Calculated properties

According to DFT-LDA, Se8S (P1) has an electron effective mass m* of 0.11 m_0.
According to DFT (PBE), LaGd3O6 (Pm) has a unit-cell edge length a of 6.012 Å, a lattice constant b of 3.781 Å and a lattice parameter c of 6.605 Å.
According to PBE+D3(BJ), a two-dimensional structure of In6Te3Se2S (Cm) (1L nanosheet) (remark: doubtful) has a conduction band minimum below the vacuum level of 4.2 eV.
According to HSE06 hybrid DFT, LiCoF4 (P21/c) (remark: not the ground state) has a calculated energy band gap of 2.3 eV.
According to DFT (PBEsol), the (0 0 1) facet of neighborite (sodium magnesium fluoride) (5.3 Å slab) has a valence band maximum below the vacuum level of 7.7 eV.
At the DFT (PBE) level, arsenic replacing silicon (next to 3 Cr, 5 Ge and 2 W) in WCrGe2Si2 (Amm2) (sublattice concentration 1/12) shows a unit-cell edge length a of 4.581 Å, a lattice constant b of 4.584 Å, a lattice parameter c of 7.983 Å, an average distance from the dopant site to its 10 nearest neighbors of 2.689 Å and a relative change in volume per atom of 0.780 %.
According to PET-OMat-S+D3(BJ) (machine-learned potential), Be3ZnS2Te2 (R3m) has an elastic stiffness constant C44 of 37.95 GPa, a Poisson's ratio from the Hill-averaged bulk and shear moduli of 0.253, a speed of sound (longitudinal, polycrystalline) of 5.361 km/s, a polycrystalline shear wave velocity of 3.084 km/s and a ΘD (elastic) of 381.1 K.
According to DFT (PBEsol), silicon replacing bismuth (site 2 of 2) in Bi2VAsO8 (C2) (sublattice concentration 1/4) (remark: doubtful: it includes the strain energy of another functional's geometry) has a substitution energy E_sub of -0.2 eV.
At the PBE+rVV10L level, PdNiGe2(1 0 0) (Pmn21) (3.6 Å slab) shows an average DOS within approximately ±0.4 eV of the Fermi level of 0.581 states/eV per atom.
According to DFT (PBEsol), ordered HfSn0.5Si0.5O4 (Pm) has a ΔHf of -2.8 eV/atom.
At the DFT (PBE) level, Au2P3TeI2 (Pm) (remark: doubtful: the cell and its end members may not have kept one structure) shows a mixing energy relative to AuTe2I and AuP2I in the Pmma structure of 21.48 meV atom⁻¹.
At the DFT (PBE) level, neutral interstitial nitrogen in In5GaN6 (Pmm2) (periodic cell with 24 atoms) shows a largest displacement of a host atom of 0.622 Å.
According to DFT (PBEsol), the neutral niobium vacancy in TaNbVN3 (P3) (36 atoms per supercell, pure elements as reference) has a defect formation enthalpy ΔHf of 4.6 eV.
According to DFT (PBE), Fe2CoNi2 (Cm) has a unit-cell edge length a of 8.363 Å, a lattice constant b of 2.504 Å, a lattice parameter c of 6.193 Å and an interaxial angle β in the conventional cell of 119.6 °.
According to MACE-MPA-0 (machine-learned potential), TiGe3O8 (Immm) has a volume per atom of 10 Å^3/atom.
At the SCAN level, Ga3P2As(0 1 0) (Imm2) (17.8 Å slab) shows a valence band maximum below the vacuum level of 5.4 eV.
At the SevenNet-l3i5 (machine-learned potential) level, the neutral copper vacancy in WMoCuAl5 (P4/mmm) (32 atoms per supercell, pure elements as reference) shows a defect formation enthalpy ΔHf of 1.1 eV.
At the LAK level, the neutral oxygen vacancy (next to 2 Nb) in Sr2NbTiO6 (P4/mmm) (periodic cell with 30 atoms) shows an average DOS within approximately ±0.4 eV of the Fermi level of 0.272 states/eV per atom.
At the DFT (PBE) level, Pb substituting for Al (site 2 of 2) in ScGaAl2S6 (R3) (1 in 6) shows a unit-cell edge length a of 6.279 Å, a lattice parameter c of 17.82 Å, an average distance from the dopant site to its 6 nearest neighbors of 2.974 Å and a relative change in volume per atom of 7.764 %.
At the r2SCAN meta-GGA level, MgZnO2 (P4/mmm) (remark: doubtful) shows a maximum zone-centre phonon frequency ω_max of the modelled cell of 518.7 cm^-1.
According to HSE06 hybrid DFT, PdSeS(1 0 0) (Pca21) (11.5 Å slab) (remark: doubtful: the run may have ended in a false, metastable or unconverged electronic or spin state) has a work function φ of 4.9 eV.
According to DFT (PBEsol), neutral hydrogen in an interstitial position in CaZn2P2 (P-3m1) (periodic cell with 30 atoms) has a largest displacement of a host atom of 0.531 Å.
According to PBE+D3, a two-dimensional structure of CdI2-type magnesium bromide (P-3m1) (1L nanosheet) has a conduction band minimum below the vacuum level of 2.1 eV.
At the DFT-LDA level, a film with its surfaces parallel to the (100) planes of NbV (approximately 8 Å thick, with Ta on the outermost V sites) (remark: doubtful) shows an average DOS within approximately ±0.2 eV of the Fermi level of 1.115 states/eV per atom.